1. orthorhombic GeO3Zn (space group Ibam, #72): r2SCANh calculated band gap 3.8 eV
2. CoCu3Sn4 (space group P-3m1), (10-10) surface, 10.4 Å film: SevenNet-l3i5 (machine-learned potential) surface energy 0.7 J/m2
3. tetragonal Ti-Cd compound Ti2Cd (space group I4/mmm, #139), neutral vacancy on the Ti sublattice, Ti-rich environment, 27 atoms per supercell: GGA-PBE defect formation energy 2.6 eV
4. Janus SSeSn: vdW-DF2 (remark: doubtful: it includes the strain energy of another functional's geometry) energy of formation -0.2 eV/atom
5. trigonal titanium cobalt nickel silicide TiCoNiSi6 (space group P3m1, #156), neutral vacancy on the Si sublattice (next to 1 Co, 3 Ni and 6 Si), 36 atoms per supercell: GGA-PBEsol density of states within about 0.4 eV of the Fermi level 0.367 states/eV per atom
6. tetragonal Cd2S2SeZn (space group I-4m2, #119): MACE-MPA-0 (machine-learned potential) energy of formation -0.7 eV/atom
7. orthorhombic GeN2Zn, (0 1 0) facet, 9.6 Å thick film: MS2 electron affinity 4.3 eV
8. Cd2GaTaP4 (space group Pmm2), neutral Ta-on-Ga antisite, 32-atom cell: r2SCAN+D3(BJ) (remark: doubtful) net spin moment of the cell 2 μB